Calculated properties

Q: What does HSE06 give for the point defect Ca_Ga in β-Ga2O3 [C2/m] (charge +1, spin 1, on the Ga site with 6 O at a mean 2.00 Å, about C1 symmetry, nucleus: Ga with 4 O at 1.81 to 1.88 Å, 4.99 Å from the atom with the most spin) (remark: the isotropic part lacks core polarization)?
A: The smallest-magnitude principal value of the ⁶⁹Ga hyperfine tensor is -27.4 MHz, the gallium-69 hyperfine parameter along the principal axis of second-strongest coupling is -27.7 MHz and the largest-magnitude principal value of the ⁶⁹Ga hyperfine tensor is -28.7 MHz.

Task: estimate the HSE06 result for the point defect Ir_Ga in wurtzite GaN [P6_3mc] (charge 0, spin 1, about Cs symmetry, nucleus: Ga with 4 N at 1.94 to 1.96 Å, 3.22 Å from the atom with the most spin, mean of 2 alike) (remark: the isotropic part lacks core polarization).
Answer: smallest-magnitude principal value of the ⁶⁹Ga hyperfine tensor 26.5 MHz, gallium-69 hyperfine parameter along the principal axis of second-strongest coupling 27.1 MHz and largest-magnitude principal value of the ⁶⁹Ga hyperfine tensor 32.0 MHz

Task: estimate the HSE06 result for Si_Ga-N_P in cubic GaP (charge 0, spin 1/2, about Cs symmetry, nucleus: Ga with 4 P at 2.35 to 2.41 Å, 4.07 Å from the atom with the most spin, mean of 2 alike) (remark: probably depends on the cell's size; the isotropic part lacks core polarization).
Answer: smallest-magnitude principal value of the ⁶⁹Ga hyperfine tensor 182 MHz, gallium-69 hyperfine parameter along the principal axis of second-strongest coupling 184 MHz and largest-magnitude principal value of the ⁶⁹Ga hyperfine tensor 197 MHz

Task: estimate the HSE06 result for N_O-Ga_Zr in monoclinic ZrO2 (charge -1, spin 1/2, on the O site with 3 Zr at a mean 2.09 Å, about C1 symmetry, nucleus: Ga with 5 O at 1.93 to 2.16 Å and 1 N at 1.98 Å, part of the defect, 1.98 Å from the atom with the most spin) (remark: this charge is never the stable one; the isotropic part lacks core polarization).
Answer: smallest-magnitude principal value of the ⁶⁹Ga hyperfine tensor -150 MHz, gallium-69 hyperfine parameter along the principal axis of second-strongest coupling -154 MHz and largest-magnitude principal value of the ⁶⁹Ga hyperfine tensor -157 MHz